Relaxed structures from a DFT study of Cu on Si's site at the Si core of the basal 90° Shockley partial in SiC (P63mc)

They can include metastable forms and reference structures, such as a clean host or a free molecule. Learned potentials proposed many of the starting structures, and made any amorphous part.

The defect in the dipole's cell (C448CuSi447, net moment 1 μB), relaxed in r2SCAN:
896
Lattice="19.5304 -20.1947 -1.4829 17.7455 20.1947 1.5496 0 0 12.3107" pbc="T T T"
C 7.01 -2.979 -0.085
Si 5.33 -2.254 -0.104
C 19.097 -17.971 -0.031
Si 20.896 -17.347 -0.033
C 20.981 -15.453 -0.009
C 15.69 -15.421 -0.005
Si 17.461 -14.801 -0.003
Si 22.774 -14.83 -0.004
C 17.499 -12.907 0.016
C 22.813 -12.924 0.021
Si 15.737 -12.274 0.018
Si 21.041 -12.289 0.02
Si 26.388 -12.319 0.044
C 10.429 -10.412 0.026
C 15.737 -10.394 0.035
C 21.052 -10.393 0.038
C 26.398 -10.402 0.049
Si 13.963 -9.777 0.035
Si 19.272 -9.761 0.04
Si 24.618 -9.753 0.046
C 8.648 -7.95 0.005
C 29.971 -7.831 0.049
Si 10.42 -7.355 0.038
C 31.806 -5.318 0.025
Si 6.933 -4.852 -0.033
Si 28.183 -4.596 0.038
C 33.72 -2.807 -0.004
C 28.176 -2.64 0.009
Si 31.945 -2.145 -0.016
C 13.942 -7.898 0.052
C 19.251 -7.864 0.058
C 24.615 -7.837 0.059
Si 15.697 -7.258 0.06
Si 21.023 -7.233 0.062
Si 26.399 -7.187 0.06
C 10.412 -5.506 0.061
C 15.646 -5.374 0.083
C 20.971 -5.34 0.08
C 26.384 -5.268 0.071
Si 12.139 -4.818 0.083
Si 17.394 -4.728 0.086
Si 22.741 -4.696 0.084
C 12.085 -2.933 0.13
C 17.282 -2.835 0.108
C 22.631 -2.801 0.108
Si 15.485 -2.219 0.12
Si 20.803 -2.191 0.107
Si 26.278 -2.101 0.108
C 15.262 -0.334 0.147
C 20.597 -0.306 0.123
Si 18.784 0.322 0.119
Si 10.321 -2.408 0.155
C 26.031 -0.208 0.23
Si 13.432 0.278 0.195
Si 24.117 0.386 0.152
C 9.898 -0.574 0.452
C 8.309 -0.559 1.099
C 4.434 -2.876 1.447
Si 7.889 -2.392 1.441
C 2.926 -0.319 1.413
Si 4.755 0.291 1.365
C 4.936 2.182 1.43
Si 6.776 2.765 1.437
Si 18.243 -17.333 1.513
C 23.655 -15.474 1.531
C 18.328 -15.441 1.532
Si 14.835 -14.772 1.536
Si 20.109 -14.813 1.534
Si 7.766 -7.349 1.538
C 7.779 -5.494 1.52
C 30.999 -2.765 1.537
Si 2.708 -2.214 1.451
Si 34.659 -2.185 1.529
Si 29.21 -2.048 1.517
C 34.865 -0.29 1.493
C 29.672 -0.226 1.459
Si 36.672 0.333 1.503
Si 31.409 0.397 1.463
C 31.588 2.281 1.523
Si 33.357 2.885 1.525
C 6.819 4.673 1.493
C 12.207 9.775 1.549
Si 10.429 10.433 1.541
Si 15.776 10.407 1.549
C 15.798 12.309 1.529
C 21.099 12.283 1.533
Si 17.582 12.932 1.527
Si 22.87 12.888 1.534
Si 12.239 12.973 1.526
C 17.64 14.825 1.506
C 22.907 14.764 1.51
Si 14.091 15.488 1.504
Si 19.431 15.452 1.5
C 19.548 17.349 1.47
Si 17.803 17.995 1.472
C 14.858 -12.889 1.554
C 20.151 -12.914 1.556
C 25.487 -12.949 1.575
Si 13.093 -12.267 1.557
Si 18.383 -12.283 1.558
Si 23.711 -12.299 1.566
C 13.089 -10.401 1.571
C 18.389 -10.394 1.575
C 23.725 -10.393 1.581
Si 11.314 -9.803 1.568
Si 16.614 -9.764 1.577
Si 21.942 -9.757 1.581
Si 27.291 -9.753 1.591
C 11.303 -7.942 1.577
C 16.589 -7.874 1.596
C 21.929 -7.852 1.598
C 27.296 -7.825 1.596
Si 13.055 -7.296 1.593
Si 18.353 -7.243 1.6
Si 23.708 -7.213 1.601
Si 29.08 -7.179 1.588
C 13.02 -5.423 1.618
C 18.298 -5.355 1.62
C 23.67 -5.312 1.617
C 29.093 -5.249 1.578
Si 9.542 -4.917 1.601
Si 14.754 -4.752 1.626
Si 20.057 -4.715 1.623
Si 30.922 -4.664 1.565
Si 25.451 -4.649 1.617
C 19.941 -2.822 1.642
C 25.37 -2.742 1.641
Si 18.132 -2.203 1.647
Si 23.51 -2.163 1.645
C 10.512 2.084 1.647
C 15.945 2.201 1.645
C 21.267 2.227 1.632
C 26.447 2.389 1.644
Si 12.307 2.767 1.645
Si 17.709 2.836 1.632
Si 23.004 2.876 1.633
Si 28.177 3.044 1.557
C 12.239 4.67 1.602
C 17.62 4.724 1.605
C 22.93 4.759 1.602
C 28.175 4.894 1.569
Si 8.627 5.284 1.559
Si 14.023 5.329 1.6
Si 19.384 5.364 1.601
Si 24.674 5.428 1.592
Si 29.948 5.46 1.553
C 8.636 7.215 1.553
C 13.994 7.237 1.576
C 19.342 7.256 1.579
C 24.648 7.299 1.575
C 29.955 7.328 1.566
Si 12.205 7.861 1.567
Si 17.56 7.879 1.575
Si 22.873 7.893 1.576
Si 28.181 7.925 1.568
C 17.551 9.77 1.555
C 22.857 9.766 1.561
Si 21.089 10.396 1.554
Si 26.398 10.382 1.566
C 9.557 -3.087 1.666
C 14.654 -2.859 1.657
Si 12.87 -2.26 1.679
C 17.932 -0.317 1.659
C 23.283 -0.279 1.676
Si 16.115 0.308 1.676
Si 21.453 0.339 1.654
C 12.581 -0.378 1.761
Si 10.707 0.185 1.891
Si 26.708 0.557 1.868
Si 7.49 0.206 2.747
C 5.616 -0.361 2.876
Si 28.877 0.566 2.881
C 19.101 -17.97 3.05
Si 20.898 -17.347 3.046
Si 6.933 -4.852 3.044
C 7.009 -2.979 2.993
Si 5.33 -2.254 2.974
C 32.251 -0.262 3.006
Si 2.067 0.32 2.961
Si 34.039 0.35 3.038
C 7.685 2.103 2.967
C 2.237 2.211 2.984
Si 4.052 2.824 2.977
Si 5.929 5.329 3.033
C 14.971 14.841 3.045
C 20.286 14.807 3.044
Si 22.068 15.422 3.04
Si 16.773 15.466 3.041
C 16.887 17.364 3.016
C 20.982 -15.453 3.069
C 15.69 -15.422 3.071
Si 17.463 -14.801 3.074
Si 22.774 -14.829 3.074
C 17.5 -12.907 3.093
C 22.814 -12.924 3.099
Si 15.737 -12.274 3.096
Si 21.041 -12.288 3.098
Si 26.388 -12.319 3.121
C 10.429 -10.41 3.105
C 15.737 -10.394 3.113
C 21.052 -10.392 3.116
C 26.399 -10.401 3.127
Si 13.964 -9.776 3.113
Si 19.273 -9.761 3.118
Si 24.619 -9.752 3.124
C 8.648 -7.949 3.083
C 13.942 -7.898 3.13
C 19.252 -7.863 3.136
C 24.616 -7.834 3.137
C 29.973 -7.832 3.127
Si 10.421 -7.355 3.116
Si 15.697 -7.258 3.137
Si 21.024 -7.232 3.139
Si 26.399 -7.183 3.137
C 10.412 -5.506 3.139
C 26.384 -5.261 3.148
C 31.811 -5.32 3.106
Si 28.181 -4.581 3.112
C 33.733 -2.813 3.076
C 28.169 -2.609 3.083
Si 31.967 -2.147 3.062
C 34.206 2.241 3.06
C 29.019 2.412 3.076
Si 9.546 2.69 3.138
Si 30.774 2.954 3.066
C 9.529 4.624 3.117
C 14.94 4.708 3.145
C 20.282 4.735 3.143
C 25.549 4.834 3.135
C 30.816 4.826 3.085
Si 11.322 5.294 3.131
Si 16.714 5.352 3.14
Si 22.036 5.381 3.138
Si 27.3 5.482 3.105
C 11.311 7.217 3.108
C 16.674 7.25 3.117
C 21.999 7.266 3.118
C 27.293 7.339 3.109
Si 9.531 7.861 3.092
Si 14.886 7.871 3.112
Si 20.222 7.883 3.115
Si 25.52 7.918 3.113
C 9.537 9.784 3.081
C 14.883 9.771 3.091
C 20.208 9.767 3.096
C 25.51 9.777 3.105
Si 13.105 10.414 3.085
Si 18.438 10.403 3.09
Si 23.737 10.388 3.097
C 13.125 12.327 3.068
C 18.456 12.299 3.069
C 23.738 12.261 3.078
Si 14.917 12.944 3.064
Si 20.233 12.918 3.067
C 15.647 -5.374 3.16
C 20.972 -5.339 3.157
Si 12.14 -4.818 3.161
Si 17.395 -4.728 3.163
Si 22.742 -4.695 3.16
C 12.085 -2.933 3.208
C 17.282 -2.835 3.185
C 22.633 -2.798 3.18
Si 10.321 -2.408 3.233
Si 15.486 -2.219 3.197
Si 20.804 -2.189 3.18
Si 26.239 -2.081 3.192
C 15.262 -0.334 3.224
C 20.602 -0.304 3.191
Si 18.786 0.322 3.191
Si 24.077 0.37 3.246
C 13.25 2.169 3.196
C 18.616 2.214 3.173
C 23.876 2.259 3.179
Si 15.025 2.816 3.179
Si 20.367 2.849 3.168
Si 25.578 2.973 3.171
C 25.871 -0.223 3.336
Si 13.433 0.278 3.272
C 9.898 -0.574 3.529
C 8.309 -0.559 4.177
C 29.636 -0.192 4.434
Si 4.754 0.291 4.444
C 4.433 -2.875 4.525
Si 7.889 -2.391 4.518
Si 2.708 -2.214 4.53
C 2.924 -0.319 4.493
Si 31.421 0.386 4.529
C 4.935 2.182 4.508
Si 6.776 2.765 4.515
C 19.549 17.349 4.548
Si 17.804 17.995 4.55
C 17.999 19.891 4.525
Si 18.242 -17.333 4.592
C 23.655 -15.474 4.609
C 18.327 -15.442 4.61
Si 14.833 -14.775 4.612
Si 20.108 -14.814 4.612
C 14.857 -12.892 4.631
C 20.15 -12.914 4.633
Si 13.092 -12.268 4.634
Si 18.382 -12.283 4.635
Si 23.711 -12.299 4.644
C 13.089 -10.402 4.648
Si 11.314 -9.803 4.646
Si 7.766 -7.349 4.615
C 7.779 -5.494 4.598
Si 30.923 -4.662 4.641
C 30.997 -2.76 4.612
Si 34.666 -2.186 4.609
Si 29.21 -2.049 4.585
C 34.881 -0.292 4.581
Si 36.68 0.333 4.586
C 31.591 2.278 4.594
Si 33.362 2.884 4.601
Si 28.17 3.032 4.62
C 6.819 4.673 4.571
C 28.178 4.879 4.631
Si 8.627 5.284 4.637
Si 29.949 5.458 4.626
C 8.636 7.215 4.631
C 29.954 7.326 4.643
Si 12.205 7.861 4.645
Si 28.18 7.929 4.647
C 12.207 9.774 4.626
C 17.551 9.77 4.633
C 22.856 9.767 4.639
Si 10.43 10.433 4.619
Si 15.776 10.406 4.627
Si 21.088 10.397 4.632
Si 26.397 10.383 4.644
C 15.798 12.309 4.607
C 21.098 12.284 4.611
Si 17.582 12.931 4.604
Si 22.87 12.888 4.612
Si 12.241 12.972 4.605
C 17.641 14.824 4.583
C 22.906 14.764 4.588
Si 14.096 15.484 4.582
Si 19.431 15.452 4.578
C 25.487 -12.949 4.653
C 18.389 -10.394 4.653
C 23.725 -10.393 4.658
Si 16.614 -9.764 4.655
Si 21.942 -9.757 4.659
Si 27.291 -9.752 4.668
C 11.303 -7.942 4.655
C 16.589 -7.874 4.673
C 21.928 -7.853 4.675
C 27.296 -7.824 4.673
Si 13.055 -7.296 4.671
Si 18.353 -7.243 4.678
Si 23.707 -7.213 4.678
Si 29.08 -7.176 4.664
C 13.02 -5.422 4.696
C 18.298 -5.355 4.698
C 23.666 -5.313 4.695
C 29.092 -5.242 4.652
Si 9.542 -4.917 4.679
Si 14.754 -4.751 4.704
Si 20.057 -4.714 4.7
Si 25.447 -4.65 4.696
C 9.557 -3.087 4.743
C 14.655 -2.859 4.735
C 19.942 -2.82 4.718
C 25.354 -2.75 4.724
Si 18.133 -2.202 4.723
Si 23.495 -2.159 4.726
C 17.934 -0.316 4.734
Si 21.432 0.338 4.739
C 10.513 2.084 4.725
C 15.945 2.201 4.722
C 21.255 2.228 4.712
C 26.434 2.392 4.709
Si 12.307 2.767 4.722
Si 17.709 2.836 4.71
Si 22.991 2.877 4.71
C 12.24 4.67 4.679
C 17.62 4.724 4.683
C 22.924 4.761 4.681
Si 14.024 5.329 4.677
Si 19.384 5.364 4.678
Si 24.665 5.435 4.67
C 13.994 7.237 4.654
C 19.342 7.256 4.657
C 24.643 7.304 4.654
Si 17.561 7.878 4.653
Si 22.87 7.896 4.654
Si 12.87 -2.26 4.756
C 12.582 -0.378 4.838
C 23.231 -0.28 4.766
Si 16.116 0.308 4.752
Si 26.634 0.545 4.931
Si 10.708 0.185 4.968
Si 7.491 0.206 5.824
Si 28.832 0.553 5.904
C 5.617 -0.361 5.954
Si 2.065 0.32 6.043
C 7.685 2.103 6.044
C 19.094 -17.971 6.13
Si 20.895 -17.348 6.125
C 20.98 -15.453 6.147
C 15.686 -15.425 6.148
Si 6.933 -4.852 6.122
C 7.009 -2.979 6.07
Si 5.33 -2.254 6.052
Si 31.963 -2.152 6.141
C 32.242 -0.265 6.08
Si 34.033 0.349 6.115
C 2.236 2.211 6.064
C 34.204 2.239 6.138
C 29.007 2.4 6.135
Si 4.052 2.824 6.056
Si 30.767 2.946 6.136
Si 5.929 5.329 6.111
C 13.126 12.325 6.146
C 18.456 12.299 6.147
Si 14.918 12.943 6.143
Si 20.232 12.919 6.145
C 14.973 14.839 6.124
C 20.286 14.808 6.122
Si 22.067 15.422 6.118
Si 16.775 15.465 6.119
C 16.892 17.362 6.096
Si 17.46 -14.803 6.151
Si 22.773 -14.83 6.152
C 17.498 -12.908 6.171
C 22.813 -12.925 6.177
Si 15.736 -12.276 6.173
Si 21.04 -12.289 6.176
Si 26.388 -12.319 6.199
C 10.429 -10.413 6.182
C 15.736 -10.395 6.19
C 21.052 -10.393 6.194
C 26.398 -10.401 6.204
Si 13.964 -9.777 6.191
Si 19.272 -9.761 6.196
Si 24.619 -9.752 6.201
C 8.648 -7.95 6.16
C 13.942 -7.898 6.207
C 19.251 -7.864 6.213
C 24.615 -7.835 6.214
C 29.973 -7.832 6.203
Si 10.421 -7.355 6.194
Si 15.698 -7.258 6.215
Si 21.023 -7.233 6.217
Si 26.399 -7.184 6.215
C 10.412 -5.506 6.217
C 15.647 -5.374 6.238
C 20.97 -5.34 6.235
C 26.382 -5.263 6.225
C 31.81 -5.32 6.183
Si 12.14 -4.818 6.239
Si 17.395 -4.727 6.241
Si 22.739 -4.696 6.239
Si 28.178 -4.583 6.186
C 33.731 -2.814 6.153
C 28.165 -2.609 6.152
Si 9.546 2.69 6.215
Si 20.363 2.85 6.247
Si 25.568 2.978 6.237
C 9.529 4.624 6.194
C 14.94 4.708 6.222
C 20.28 4.736 6.222
C 25.546 4.838 6.209
C 30.812 4.82 6.159
Si 11.322 5.294 6.208
Si 16.714 5.351 6.218
Si 22.034 5.382 6.217
Si 27.301 5.474 6.176
C 11.312 7.217 6.186
C 16.674 7.25 6.195
C 21.998 7.267 6.197
C 27.295 7.333 6.183
Si 9.531 7.861 6.17
Si 14.887 7.871 6.189
Si 20.222 7.883 6.193
Si 25.52 7.916 6.191
C 9.537 9.783 6.158
C 14.883 9.77 6.169
C 20.207 9.767 6.174
C 25.511 9.776 6.183
Si 13.105 10.414 6.163
Si 18.438 10.403 6.168
Si 23.737 10.387 6.175
C 23.738 12.26 6.156
C 12.085 -2.933 6.285
C 17.283 -2.834 6.262
C 22.624 -2.801 6.262
Si 10.321 -2.407 6.311
Si 15.486 -2.219 6.275
Si 20.799 -2.188 6.261
Si 26.226 -2.083 6.265
C 15.264 -0.334 6.301
C 20.587 -0.304 6.277
Si 13.433 0.278 6.35
Si 18.78 0.322 6.273
Si 24.047 0.368 6.32
C 13.251 2.169 6.274
C 18.612 2.214 6.253
C 23.868 2.26 6.253
Si 15.025 2.816 6.257
C 25.83 -0.227 6.409
C 9.898 -0.574 6.607
C 8.309 -0.559 7.255
C 29.62 -0.209 7.443
Si 4.755 0.291 7.522
C 4.433 -2.876 7.603
Si 7.889 -2.392 7.596
Si 2.708 -2.215 7.608
C 2.926 -0.319 7.571
Si 31.397 0.383 7.595
C 4.936 2.182 7.586
Si 6.777 2.765 7.593
C 6.819 4.673 7.648
C 19.549 17.349 7.627
Si 17.803 17.995 7.63
C 17.996 19.891 7.611
Si 18.232 -17.335 7.671
C 23.655 -15.474 7.687
C 18.322 -15.443 7.688
Si 14.829 -14.778 7.69
Si 20.106 -14.815 7.69
C 14.856 -12.894 7.709
C 20.149 -12.915 7.711
C 25.487 -12.949 7.73
Si 13.091 -12.271 7.711
Si 18.381 -12.284 7.713
Si 23.711 -12.299 7.721
C 13.088 -10.404 7.726
C 18.388 -10.395 7.731
C 23.724 -10.394 7.736
Si 11.314 -9.805 7.723
Si 16.614 -9.764 7.732
Si 21.941 -9.758 7.736
Si 27.291 -9.753 7.746
C 11.303 -7.943 7.733
Si 7.767 -7.35 7.693
Si 13.055 -7.296 7.748
Si 29.079 -7.179 7.74
C 7.779 -5.494 7.676
C 29.09 -5.248 7.726
Si 30.919 -4.665 7.719
C 30.989 -2.765 7.689
Si 34.656 -2.185 7.69
Si 29.2 -2.062 7.653
C 34.854 -0.29 7.67
Si 36.667 0.333 7.67
C 31.581 2.273 7.666
Si 33.354 2.881 7.677
Si 28.164 3.028 7.686
C 28.178 4.874 7.703
Si 8.627 5.284 7.715
Si 24.667 5.433 7.748
Si 29.948 5.454 7.702
C 8.636 7.215 7.708
C 13.994 7.237 7.731
C 19.342 7.256 7.735
C 24.645 7.302 7.733
C 29.954 7.323 7.719
Si 12.205 7.861 7.723
Si 17.561 7.878 7.731
Si 22.871 7.895 7.732
Si 28.181 7.924 7.723
C 12.207 9.774 7.704
C 17.551 9.77 7.711
C 22.857 9.767 7.716
Si 10.43 10.433 7.696
Si 15.776 10.406 7.705
Si 21.089 10.397 7.71
Si 26.398 10.382 7.721
C 15.798 12.309 7.686
C 21.099 12.283 7.688
Si 17.582 12.931 7.683
Si 22.87 12.887 7.69
Si 12.241 12.971 7.682
C 17.641 14.824 7.663
C 22.907 14.764 7.666
Si 14.096 15.484 7.66
Si 19.431 15.452 7.657
C 16.589 -7.874 7.751
C 21.927 -7.854 7.753
C 27.294 -7.826 7.751
Si 18.353 -7.243 7.755
Si 23.706 -7.215 7.756
C 13.02 -5.423 7.774
C 18.298 -5.355 7.776
C 23.664 -5.315 7.772
Si 9.542 -4.917 7.757
Si 14.754 -4.751 7.782
Si 20.057 -4.715 7.779
Si 25.443 -4.655 7.773
C 9.557 -3.087 7.821
C 14.655 -2.859 7.812
C 19.941 -2.821 7.8
C 25.347 -2.754 7.8
Si 12.87 -2.26 7.834
Si 18.132 -2.202 7.803
Si 23.489 -2.162 7.804
C 17.932 -0.316 7.817
Si 16.115 0.308 7.832
Si 21.425 0.337 7.821
C 10.513 2.084 7.802
C 15.945 2.201 7.801
C 21.255 2.228 7.791
C 26.425 2.399 7.771
Si 12.308 2.767 7.8
Si 17.708 2.836 7.789
Si 22.992 2.878 7.787
C 12.24 4.67 7.757
C 17.62 4.724 7.762
C 22.925 4.761 7.76
Si 14.024 5.329 7.755
Si 19.384 5.364 7.757
C 12.582 -0.378 7.916
C 23.224 -0.281 7.851
Si 10.708 0.185 8.046
Si 26.615 0.55 7.96
Si 7.491 0.206 8.902
Si 28.801 0.541 8.901
C 5.618 -0.361 9.031
C 7.01 -2.979 9.148
Si 5.331 -2.254 9.129
Si 2.066 0.319 9.118
C 7.685 2.103 9.122
C 2.236 2.211 9.141
Si 4.052 2.823 9.133
C 19.094 -17.972 9.204
Si 20.894 -17.348 9.201
C 20.98 -15.454 9.224
C 15.68 -15.426 9.227
Si 17.456 -14.804 9.229
Si 22.773 -14.83 9.229
C 17.497 -12.909 9.248
C 8.648 -7.95 9.238
Si 6.933 -4.852 9.2
C 33.716 -2.806 9.232
C 28.145 -2.643 9.216
Si 31.938 -2.149 9.225
C 32.166 -0.257 9.182
Si 33.994 0.351 9.206
C 34.186 2.239 9.219
C 29.002 2.383 9.197
Si 30.756 2.943 9.208
C 30.808 4.816 9.235
Si 5.929 5.329 9.188
Si 9.531 7.861 9.248
C 9.537 9.783 9.236
C 14.882 9.771 9.247
Si 13.105 10.414 9.241
Si 18.438 10.403 9.246
C 13.125 12.327 9.225
C 18.456 12.299 9.225
C 23.739 12.259 9.234
Si 14.917 12.944 9.221
Si 20.233 12.918 9.223
C 14.97 14.841 9.203
C 20.286 14.807 9.2
Si 22.068 15.422 9.196
Si 16.773 15.466 9.198
C 16.885 17.364 9.175
C 22.813 -12.925 9.254
Si 15.735 -12.275 9.251
Si 21.04 -12.289 9.254
Si 26.388 -12.319 9.277
C 10.43 -10.414 9.259
C 15.736 -10.395 9.267
C 21.051 -10.393 9.271
C 26.398 -10.402 9.281
Si 13.963 -9.777 9.268
Si 19.272 -9.761 9.273
Si 24.618 -9.754 9.279
C 13.942 -7.899 9.285
C 19.251 -7.864 9.291
C 24.613 -7.838 9.292
C 29.972 -7.832 9.281
Si 10.421 -7.355 9.271
Si 15.697 -7.258 9.293
Si 21.023 -7.233 9.295
Si 26.396 -7.189 9.293
C 10.412 -5.507 9.294
C 15.646 -5.374 9.316
C 20.971 -5.34 9.314
C 26.377 -5.272 9.302
C 31.806 -5.318 9.262
Si 12.14 -4.818 9.316
Si 17.395 -4.728 9.319
Si 22.74 -4.697 9.318
Si 28.17 -4.597 9.258
C 17.282 -2.835 9.341
C 22.629 -2.8 9.345
Si 20.801 -2.189 9.342
Si 26.23 -2.1 9.334
C 18.614 2.214 9.332
C 23.877 2.261 9.331
Si 9.546 2.69 9.293
Si 15.025 2.816 9.335
Si 20.366 2.85 9.327
Si 25.579 2.974 9.307
C 9.529 4.624 9.272
C 14.939 4.708 9.3
C 20.282 4.736 9.301
C 25.551 4.832 9.289
Si 11.322 5.294 9.286
Si 16.713 5.352 9.296
Si 22.036 5.382 9.295
Si 27.308 5.465 9.255
C 11.312 7.217 9.264
C 16.673 7.25 9.273
C 21.999 7.267 9.275
C 27.297 7.327 9.26
Si 14.886 7.871 9.267
Si 20.222 7.883 9.271
Si 25.523 7.913 9.269
C 20.208 9.767 9.252
C 25.512 9.774 9.261
Si 23.738 10.386 9.253
C 12.085 -2.933 9.363
Si 10.321 -2.408 9.388
Si 15.486 -2.219 9.353
C 15.262 -0.334 9.38
C 20.592 -0.304 9.362
Si 13.433 0.278 9.428
Si 18.781 0.322 9.355
Si 24.053 0.373 9.393
C 13.25 2.169 9.352
C 25.853 -0.23 9.468
C 9.898 -0.574 9.684
C 8.31 -0.559 10.332
C 29.422 -0.249 10.46
C 2.926 -0.319 10.647
Si 4.756 0.291 10.599
Si 18.234 -17.335 10.745
C 4.434 -2.876 10.68
Si 7.889 -2.392 10.673
Si 2.708 -2.215 10.685
Si 29.15 -2.077 10.726
C 34.86 -0.291 10.734
Si 36.669 0.332 10.74
Si 31.293 0.409 10.708
C 4.936 2.182 10.663
Si 6.777 2.765 10.67
C 6.819 4.673 10.726
C 17.64 14.825 10.74
C 22.907 14.764 10.744
Si 14.09 15.488 10.738
Si 19.431 15.452 10.734
C 19.548 17.349 10.704
Si 17.802 17.995 10.707
C 17.997 19.891 10.685
C 23.655 -15.474 10.764
C 18.324 -15.443 10.764
Si 14.831 -14.774 10.771
Si 20.106 -14.815 10.767
C 14.858 -12.89 10.787
C 20.15 -12.915 10.788
C 25.487 -12.949 10.808
Si 13.092 -12.27 10.789
Si 18.382 -12.284 10.79
Si 23.711 -12.299 10.799
C 13.088 -10.403 10.803
C 18.388 -10.394 10.808
C 23.724 -10.394 10.814
Si 11.314 -9.805 10.801
Si 16.614 -9.764 10.81
Si 21.942 -9.758 10.814
Si 27.291 -9.754 10.824
C 11.302 -7.943 10.81
C 16.589 -7.874 10.828
C 21.928 -7.853 10.831
C 27.294 -7.827 10.828
Si 7.767 -7.349 10.77
Si 13.055 -7.297 10.825
Si 18.353 -7.243 10.833
Si 23.707 -7.215 10.834
Si 29.078 -7.18 10.818
C 7.779 -5.494 10.753
C 29.086 -5.249 10.804
Si 9.542 -4.917 10.834
Si 30.912 -4.659 10.797
C 30.968 -2.752 10.77
Si 34.655 -2.184 10.764
C 31.55 2.283 10.755
C 26.452 2.373 10.843
Si 33.336 2.879 10.76
Si 28.194 2.989 10.786
C 12.239 4.67 10.835
C 17.62 4.724 10.839
C 22.93 4.76 10.838
C 28.183 4.857 10.781
Si 8.627 5.284 10.792
Si 14.023 5.329 10.833
Si 19.384 5.364 10.835
Si 24.673 5.429 10.827
Si 29.949 5.448 10.783
C 8.636 7.215 10.786
C 13.994 7.237 10.809
C 19.342 7.256 10.813
C 24.647 7.299 10.811
C 29.954 7.32 10.797
Si 12.205 7.861 10.8
Si 17.56 7.879 10.809
Si 22.872 7.894 10.81
Si 28.182 7.923 10.8
C 12.207 9.774 10.782
C 17.551 9.77 10.788
C 22.858 9.766 10.794
Si 10.429 10.433 10.774
Si 15.776 10.407 10.783
Si 21.09 10.396 10.787
Si 26.399 10.381 10.799
C 15.798 12.309 10.763
C 21.099 12.283 10.766
Si 17.582 12.932 10.76
Si 22.871 12.887 10.767
Si 12.239 12.973 10.761
C 13.02 -5.423 10.851
C 18.297 -5.355 10.853
C 23.668 -5.314 10.851
Si 14.754 -4.752 10.859
Si 20.057 -4.716 10.857
Si 25.449 -4.655 10.853
C 9.557 -3.087 10.899
C 14.654 -2.859 10.89
C 19.941 -2.822 10.878
C 25.366 -2.749 10.884
Si 12.87 -2.26 10.912
Si 18.131 -2.203 10.881
Si 23.503 -2.164 10.886
C 17.931 -0.317 10.895
C 23.258 -0.28 10.934
Si 16.114 0.308 10.91
Si 21.441 0.337 10.903
C 10.512 2.084 10.88
C 15.945 2.201 10.879
C 21.265 2.228 10.87
Si 12.307 2.767 10.878
Si 17.708 2.836 10.867
Si 23.001 2.879 10.866
C 12.581 -0.378 10.994
Si 26.646 0.548 10.966
Si 10.707 0.185 11.124
Si 7.491 0.206 11.98
C 5.618 -0.361 12.109
Cu 28.831 0.504 12.127
C 32.192 -0.257 12.224
Si 2.066 0.319 12.194
C 7.685 2.103 12.2
C 2.236 2.211 12.217
Si 4.052 2.824 12.21
Si 34.006 0.35 12.262
C 34.192 2.239 12.291
C 28.987 2.465 12.345
Si 30.742 2.947 12.313
C 9.529 4.624 12.35
C 30.813 4.827 12.322
Si 5.929 5.329 12.266
Si 27.314 5.465 12.333
C 11.311 7.217 12.341
C 27.299 7.327 12.337
Si 9.531 7.861 12.325
Si 14.886 7.871 12.345
Si 20.222 7.883 12.348
Si 25.525 7.913 12.345
C 9.537 9.783 12.314
C 14.882 9.771 12.324
C 20.208 9.766 12.329
C 25.512 9.774 12.339
Si 13.105 10.414 12.318
Si 18.438 10.403 12.323
Si 23.739 10.386 12.33
C 13.125 12.326 12.301
C 18.456 12.299 12.302
C 23.739 12.259 12.311
Si 14.917 12.945 12.298
Si 20.233 12.918 12.301
C 14.97 14.843 12.279
C 20.287 14.807 12.278
Si 22.068 15.422 12.274
Si 16.772 15.466 12.274
C 16.884 17.364 12.25
C 13.25 2.169 12.429
C 18.616 2.213 12.408
C 23.895 2.263 12.407
Si 9.546 2.69 12.371
Si 15.025 2.816 12.412
Si 20.368 2.85 12.403
Si 25.603 2.963 12.404
C 14.939 4.708 12.378
C 20.283 4.736 12.377
C 25.56 4.824 12.363
Si 11.322 5.294 12.364
Si 16.713 5.352 12.373
Si 22.037 5.381 12.372
C 16.673 7.25 12.35
C 21.999 7.266 12.352
C 17.998 19.891 13.758
